{"compound": "orthorhombic CsBa4Ag4", "space_group": "Pmmn", "method": "r²SCAN+rVV10", "cell volume per atom [A^3/atom]": 42.0}
{"compound": "orthorhombic Y2HfRu", "space_group": "Pnma", "system": "(010) facet", "method": "r2SCAN meta-GGA", "remark": "on (010), next to Y", "CH4 dissociation barrier starting from the gas-phase molecule at the r2SCAN level [eV]": 0.42, "Ea(CH4* dissociation, r2SCAN) [eV]": 0.59, "energy of the CH4 dissociation transition state with the r2SCAN functional [eV]": 0.42}
{"compound": "pyrochlore Tl2Rh2O7", "method": "SCAN", "cell volume per atom [A^3/atom]": 11.8}
{"compound": "rhombohedral PuMo6S8", "space_group": "R-3", "method": "r2SCAN meta-GGA", "enthalpy of formation [eV per atom]": -1.05}
{"compound": "orthorhombic LiSr4SiS4", "space_group": "Pban", "method": "r2SCAN meta-GGA", "magnetic moment [μ_B/atom]": 0.00}
{"compound": "Cd3Al7B12", "space_group": "P-6m2", "method": "r2SCAN meta-GGA", "modulus of rigidity (G) [GPa]": 62, "elastic modulus [GPa]": 157}
{"compound": "orthorhombic Na2BaCu4O8", "space_group": "Immm", "method": "r2SCAN meta-GGA", "bulk modulus [GPa]": 61}
{"compound": "monoclinic In2AlAs3", "space_group": "Cc", "method": "r²SCAN+rVV10", "modulus of rigidity (G) [GPa]": 33, "elastic modulus [GPa]": 85}
{"compound": "trigonal CsTh2Sb3", "space_group": "P-3m1", "method": "r²SCAN+rVV10", "enthalpy of formation [eV per atom]": -0.95}
{"compound": "hexagonal Hf4GaSn2N2", "space_group": "P6_3/mmc", "system": "(0001) facet", "method": "r2SCAN meta-GGA", "surface energy γ [J m-2]": 0.12}
{"compound": "Cd(SH)Cl", "space_group": "P63mc", "method": "r²SCAN+rVV10", "interband spacing to the next-higher band at the electron band edge [eV]": 1.45, "minimum VB1–VB2 splitting over states near the VBM [eV]": 0.00, "minimum eigenvalue of the hole effective-mass tensor [m_e]": 1.51, "largest principal effective mass of holes [m_e]": 9.46, "magnitude of the exchange splitting of the valence band edge [eV]": 0.00, "splitting between the top two valence bands at the VBM [eV]": 0.00}
{"compound": "orthorhombic HfIn", "space_group": "Cmcm", "system": "(010) facet", "method": "r2SCAN meta-GGA", "surface energy γ [J m-2]": 1.06}